Calculated properties

| compound | symmetry | system | functional | work function [eV] |
|---|---|---|---|---|
| InAlO2 | R-3m | (0001) surface | PBEsol | 3.80 |
| TlPb2Se3 | Immm | (103) surface | r2SCAN+rVV10 | 4.40 |